DFT results

We ran LAK on r2SCAN geometries on ZnSe (space group F-43m) doped with 3.4×10²⁰ cm⁻³ As occupying 1.56% of the Se sublattice (periodic dopants in charge state q = 0, undoped lattice parameters from r2SCAN, w/o SOC) (remark: not checked against measurements; its carriers are neither clearly free nor bound; the valence band edge is ill-defined) and found that its shift on doping of the lowest level into which the valence band edge splits (minority spin) is -0.147 eV, its spectral weight of the lowest level into which the valence band edge splits (minority spin) is 41 %, its shift on doping of the second-lowest level into which the valence band edge splits (minority spin) is 0.191 eV and its spectral weight of the second-lowest level into which the valence band edge splits (minority spin) is 58 %.
We ran TASK on r2SCAN geometries on AlN (P63mc) at a doping level of 1.3×10²¹ cm⁻³ (2.78% substitution of N by P) (periodic dopants in charge state q = 0, undoped lattice parameters from r2SCAN, w/o SOC) (remark: not checked against measurements; the valence band edge is ill-defined) and found that its shift on doping of the lowest level into which the valence band edge splits is -0.233 eV, its spectral weight of the lowest level into which the valence band edge splits is 64 %, its shift on doping of the second-lowest level into which the valence band edge splits is 0.541 eV and its spectral weight of the second-lowest level into which the valence band edge splits is 33 %.
When W-site-doped 2H-WSe2 (P63/mmc) with an atomic ratio Mn/(W + Mn) of 4.17% (6.7×10²⁰ cm⁻³) (bulk layered crystal, periodic neutral dopants, undoped r2SCAN+rVV10 lattice, site symmetry mm2, no SOC) is calculated with r2SCAN on r2SCAN+rVV10 geometries (remark: not checked against measurements; another form is close in energy, and other methods may prefer it; the valence band edge is ill-defined), the shift on doping of the lowest level into which the valence band edge splits (majority spin) is -0.198 eV, the spectral weight of the lowest level into which the valence band edge splits (majority spin) is 62 %, the shift on doping of the second-lowest level into which the valence band edge splits (majority spin) is 0.267 eV, the spectral weight of the second-lowest level into which the valence band edge splits (majority spin) is 24 %, the shift on doping of the third-lowest level into which the valence band edge splits (majority spin) is 0.575 eV and the spectral weight of the third-lowest level into which the valence band edge splits (majority spin) is 11 %.
When AlN (P63mc) at a doping level of 1.3×10²¹ cm⁻³ (2.78% substitution of Al by Pb) (periodic dopants in charge state q = 0, undoped lattice parameters from r2SCAN, w/o SOC) is calculated with HSE06 on r2SCAN geometries (remark: not checked against measurements), the shift on doping of the lowest level into which the valence band edge splits (minority spin) is -0.478 eV, the spectral weight of the lowest level into which the valence band edge splits (minority spin) is 15 %, the shift on doping of the second-lowest level into which the valence band edge splits (minority spin) is 0.045 eV and the spectral weight of the second-lowest level into which the valence band edge splits (minority spin) is 80 %.